r2SCAN+rVV10 gives LuCuZn2Te4 in R3m, rhombohedral an electron mass in the lightest direction of 0.35 mₑ, an electron mass in the heaviest direction of 1.90 mₑ, an electrons' distance to the next band at their edge of 1.25 eV, an electrons' least distance to the next band, among the states near their edge of 1.19 eV, a distance from the electrons' edge to the other spin's of 0.00 eV and a hole mass in the lightest direction of 0.16 mₑ.
r2SCAN meta-GGA predicts that CaLuHf2N4 in R-3m, rhombohedral (wavelength: 1240, thickness: 10) has a redness a* of 11, a yellowness b* of -28, a chroma C* of 30, a share of sunlight that a flat surface absorbs of 49 %, a transmittance of daylight through a film 10 nm thick of 95 % and a width of the hyperbolic range of photon energy of 0.02 eV.
r2SCAN+rVV10 predicts that a SrCaIn4Sb2As2(1 1 0) slab in P21/m, monoclinic has a work function of 3.61 eV.
r2SCAN+rVV10 predicts that Rb2Te2 in P-62m, hexagonal has a computed band gap of 0.70 eV.
r2SCAN+rVV10 predicts that NaBeP in P-6m2, hexagonal has a formation energy of -0.56 eV/atom.
r2SCAN meta-GGA predicts that LiMg2GaTe4 in I-42m has a shear modulus of 14 GPa and a Young's modulus of 36 GPa.
r2SCAN meta-GGA predicts that Ti3NbN4 in P-3m1, trigonal has a volume of 9.8 Å³/atom.
DFT (PBEsol) predicts that h-HfRuP has a net magnetic moment of 0.00 μB/atom.